Computed values

Q: What does DFT (PBE) give for Ba3AlPO7 [P63mc]?
A: The formation energy is -2.76 eV per atom.

Task: estimate the SCAN result for ScNbTe₃ [R3̄, rhombohedral] (remark: doubtful: it includes the strain energy of another functional's geometry).
Answer: formation energy -0.80 eV per atom

Q: What does DFT-LDA give for W₃ReS₂Se₆ [Pm, monoclinic] (remark: doubtful: it includes the strain energy of another functional's geometry)?
A: The formation energy is -0.59 eV per atom.

Task: estimate the DFT (PBEsol) result for WTiO₄ [Imm2, orthorhombic].
Answer: formation energy -2.35 eV per atom